DFT results

crystal & space group & system & method & remark & highest optical phonon frequency at Γ [cm⁻¹] \\
\hline
In4SSe3Te2 & R3m, #160 & on the lattice of Sb4SSe3Te2 & r2SCAN+D3(BJ) & without LO-TO splitting & 235 \\
GaLa3O6 & Cmc2_1, #36 & at 12 GPa & DFT-PBEsol & without LO-TO splitting & 667 \\
AgAlCu & P-3m1, #164 & - & EAM (force field) & without LO-TO splitting & 263 \\
ordered Zr0.25Ti0.75S2 & R-3m, #166 & at 3 GPa & DFT-r2SCAN & without LO-TO splitting & 387 \\